First-principles data

cubic yttrium gallium oxide (Y₆Ga₂O) in Fm-3m was studied in PBEsol, where its Hill-averaged Poisson ratio equals 0.268, its longitudinal wave velocity of the polycrystalline aggregate equals 4.603 km s⁻¹, its speed of sound (shear waves, polycrystal) equals 2.590 km s⁻¹ and its Debye temperature (elastic) equals 302.2 K.
hexagonal Hf₃Pt₂PdAl₃ intermetallic in P-62m was studied in r2SCAN, where its calculated energy gap equals 0.00 eV.
Within SevenNet-l3i5 (machine-learned potential), trigonal CdLaAu₂Zn₂ intermetallic in P-3m1 is found to have a cell volume per atom of 21.2 Å³/atom.
hexagonal CaAu₂ intermetallic in P6/mmm was studied in PET-OMat-S (machine-learned potential), where its Voigt–Reuss–Hill shear modulus equals 14.01 GPa, its Young's modulus (Voigt–Reuss–Hill average) equals 38.82 GPa, its second-order elastic constant C11 equals 110.5 GPa, its second-order elastic constant C12 equals 97.13 GPa, its second-order elastic constant C13 equals 25.26 GPa and its second-order elastic constant C33 equals 58.48 GPa.
Within TM, Ga2CrTeO8 in Cmmm (-2.4% biaxial strain in the (001) plane) is found to have a cell volume per atom of 10.0 Å³/atom.
trigonal HfWSi₂C₄ in P3m1 (ordered P3m1 structure with 30% unlike-atom pairs) was studied in WC, where its calculated energy gap equals 0.00 eV.
Within r2SCAN, monoclinic tin vanadium oxide (SnV₂O₆) in C2/c is found to have an E_onset (α = 10 μm⁻¹) of 1.000 eV, a R at 589 nm of 27.29 %, a RI at 589 nm of 2.836, an extinction coefficient at 589 nm of 0.942, a RI at 193 nm of 2.113 and an extinction coefficient at 193 nm of 1.458.
Within optB88-vdW, tetragonal YInOS₂ in P4/nmm (remark: doubtful) is found to have an electron band mass of 0.89 m_0.